Calculated properties

According to r2SCAN with the coupling to phonons, tetragonal ErPtGa5 (P4/mmm) has an electronic specific heat coefficient γ calculated with r2SCAN of 8.25 mJ/(mol K²).
At the r²SCAN level, monoclinic FeNiB2 (210) (P2_1/m) shows a surface energy σ of 1.93 J m⁻².
According to r²SCAN, cubic Ni3TeO6 (Ia-3) has a G-modulus of 80 GPa and a modulus of elasticity in tension of 208 GPa.
According to r2SCAN+U, monoclinic Ni4VO4(PO4)F2 (P2_1) has a magnetic moment per atom of 0.00 μB per atom.
At the r²SCAN level, tetragonal Sr2AgInAs2H2 (P-4m2) shows a bulk modulus B of 46 GPa.
According to r2SCAN with independent particles and HSE06's gap, at 589 nm, foordite (SnNb2O6) has a birefringence at 589 nm (if below the direct band gap) of 0.330 and a real part of the refractive index at 589 nm (provided the direct gap exceeds the photon energy) of 2.63.
At the r2SCAN+rVV10 level, monoclinic AcBi2 (P2_1/c) shows a ρ_calc of 10.01 g/cm3, a formation energy with respect to competing phases of 1 meV per atom and a cohesive energy per atom of 3.84 eV per atom.
At the r²SCAN level, cubic Fe8Co7Pd (Pm-3m) shows a bulk modulus B of 194 GPa.
According to r²SCAN, tetragonal Cu4CdZnO8 (I-4) has a formation enthalpy of -0.86 eV per atom.
According to r²SCAN, BaTeO3 (P41) has a bulk modulus B of 29 GPa.
At the PBE0 level, triclinic SrBrF5 (P-1) shows a volume of 18.8 Å3/atom.
At the r2SCAN+rVV10 level, orthorhombic Sr2PdO3 (Immm) shows a formation enthalpy of -2.35 eV per atom.